DFT results

Formula & Symmetry & System & Functional & Mean interatomic distance between mercury and its 4 nearest neighbouring atoms [angstrom] & Mean interatomic distance between zinc and its 4 nearest neighbouring atoms [angstrom] \\
\hline
monoclinic Cd$_2$ZnHgS$_4$ & No. 6 & m/n superlattice, m = 1, n = 1 & r2SCAN & 2.564 & 2.382 \\